Calculated properties

Formula, Symmetry, System, Method, Remark, Electron affinity [eV], lab value
germanium telluride, R-3m, "sheet, 3 monolayers", rVV10, -, 4.35, "GeTe (R3m): electron affinity 4.2 eV (2e+20 carriers per cm³, from Al-Al2O3-GeTe junction, tunnelling)"
KTlCu2Cl4, I222, "(010) surface, 18.4 Å film", DFT-PBEsol, -, 3.23, -
YAlN2 (100) surface, Pna21, thickness t = 11.9 Å, mBEEF, -, 1.75, -
MgCN2, -, "(11-20) film, about 8 Å thick, with Ba for the outermost Mg", HISS+SOC, -, 0.58, -
Sn2PtS6, C2/m, "sheet, 1 monolayer", rVV10, -, 5.08, -
Ba2GeO4, I4/mmm, "(001) surface, 12.9 Å film", DFT-r2SCAN, -, 0.55, -
hafnium germanate (100) surface, P4/nbm, thickness t = 10.2 Å, r²SCAN+D3(BJ)-ATM, -, 3.58, -
CsSnSb, P63mc, "(11-20) surface, 4.5 Å film", HSE12s, -, 1.90, -
In2GaAlTe4, C2, "(100) surface, 17.6 Å film", WC, -, 3.95, -
ordered Mg0.5Cd0.5S (010) surface, Cm, thickness t = 4.1 Å, DFT (LDA), -, 3.49, -
scheelite-type lutetium orthovanadate (101) surface, -, thickness t = 13.5 Å, DFT-HSE06, -, 2.56, -
cadmium chloride, -, "neutral vacant Cl site in a sheet, calculated in a cell of 36 atoms", DFT-HSE06, doubtful, 4.78, -